First-principles data

Crystal & Case & Theory & Remark & Result \\
\hline
H at the Σ11 (113)[1-10] symmetric tilt grain boundary in fcc Cu & interstitial, 1.18 solute atoms per nm² & r2SCAN + Landauer transport & this method missed its lab check on pure metals' clean boundaries; may not be converged & increase in resistance-area product over the clean boundary 0.0207 fΩ m²; resistance–area product (RA) 0.0857 fΩ m²; mean electron reflectivity 8.86 %; Landauer conductance divided by cross-sectional area 1.034 ×10¹⁵ S/m² \\
S impurity at the hcp Ru (11-21)[1-100] symmetric tilt GB & substituting for Ru, 4.77 solute atoms per nm² & r2SCAN + Landauer transport & this method missed its lab check on pure metals' clean boundaries; may not be converged & increase in resistance-area product over the clean boundary 0.431 fΩ m²; resistance–area product (RA) 0.827 fΩ m²; mean electron reflectivity 56.5 %; Landauer conductance divided by cross-sectional area 0.6833 ×10¹⁵ S/m² \\
fcc-Rh bicrystal with interstitial C at the asymmetric Σ27 (1 -4 1)/(-11 -4 5) interface, 35.4° misorientation & site ranked 1 of 129 from the most stable by a learned potential, 1.09 solute atoms per nm² & PBEsol + Landauer transport & the same calculation in r2SCAN missed its lab check on pure metals' clean boundaries & increase in resistance-area product over the clean boundary 0.024 fΩ m²; resistance–area product (RA) 0.480 fΩ m²; mean electron reflection probability for incidence from the (1 -4 1) grain 53.1 %; mean electron reflection probability for incidence from the (-11 -4 5) grain 52.7 %; Landauer conductance divided by cross-sectional area 1.101 ×10¹⁵ S/m² \\
S at the Σ13 (510)[001] symmetric tilt grain boundary in bcc Mo & interstitial, 1.32 solute atoms per nm² & PBEsol + Landauer transport & the same calculation in r2SCAN missed its lab check on pure metals' clean boundaries; may not be converged & increase in resistance-area product over the clean boundary 0.076 fΩ m²; resistance–area product (RA) 0.636 fΩ m²; mean electron reflectivity 44.7 %; Landauer conductance divided by cross-sectional area 0.7029 ×10¹⁵ S/m² \\
ruthenium replacing aluminum at an asymmetric Σ27 (1 -4 1)/(-11 -4 5) grain boundary with 35.4° misorientation in CsCl-structured RuAl & lowest arrangement found, 3.53 antisite atoms per nm² & LAK + Landauer transport & the same calculation in r2SCAN missed its lab check on pure metals' clean boundaries; includes any change in the boundary's own structure; without spin, though a magnetic state lies lower & increase in resistance-area product over the clean boundary 0.115 fΩ m² \\
Sc substituting for Al at the Σ3 (112)[1-10] symmetric tilt grain boundary in L12 Al3Sc & 1.22 solute atoms per nm² & LAK + Landauer transport & the same calculation in r2SCAN missed its lab check on pure metals' clean boundaries; may not be converged & increase in resistance-area product over the clean boundary 0.040 fΩ m²; resistance–area product (RA) 1.82 fΩ m²; mean electron reflectivity 50.5 %; Landauer conductance divided by cross-sectional area 0.2780 ×10¹⁵ S/m² \\
P substituting for Al at the Σ3 (111)[1-10] symmetric tilt grain boundary in CsCl-type NiAl & 1.76 solute atoms per nm² & PBEsol + Landauer transport & the same calculation in r2SCAN missed its lab check on pure metals' clean boundaries; may not be converged & increase in resistance-area product over the clean boundary 0.089 fΩ m²; resistance–area product (RA) 0.769 fΩ m²; mean electron reflectivity 45.5 %; Landauer conductance divided by cross-sectional area 0.5913 ×10¹⁵ S/m² \\
Mn-doped Σ9 (221)[1-10] symmetric tilt grain boundary in fcc Ir & substituting for Ir, 2.25 solute atoms per nm² & r2SCAN + Landauer transport & this method missed its lab check on pure metals' clean boundaries; what a magnetic solute adds depends strongly on the functional; may not be converged & increase in resistance-area product over the clean boundary 0.131 fΩ m²; resistance–area product (RA) 0.766 fΩ m²; mean electron reflectivity 60.0 %; Landauer conductance divided by cross-sectional area 0.7836 ×10¹⁵ S/m² \\
Mo on the Al site at the (101)[010] symmetric tilt grain boundary of θ-CuAl2 & 1.08 solute atoms per nm² & LAK + Landauer transport & the same calculation in r2SCAN missed its lab check on pure metals' clean boundaries; a lower structure of the clean boundary exists; may not be converged & increase in resistance-area product over the clean boundary 0.2 fΩ m²; resistance–area product (RA) 0.877 fΩ m²; mean electron reflectivity 45.6 %; Landauer conductance divided by cross-sectional area 0.5204 ×10¹⁵ S/m² \\